Calculated properties

- KCo2Zn9 in #191: PBEsol volume 17.0 A^3/atom
- cubic diamond (carbon), ε_[001] = +4.5%, uniaxial: PET-MAD-S 1.6 (machine-learned potential) E(ε) − E(0) 34.52 meV per atom, uniaxial stress σ (positive in tension) 43.91 GPa
- BiSbS2 in #156, +1.2% biaxial strain parallel to (0001): PBEsol+D3 calculated Eg 0.00 eV
- TiMoAl4 in #22: vdW-DF2 (remark: doubtful: it includes the strain energy of another functional's geometry) ΔEf -0.17 eV per atom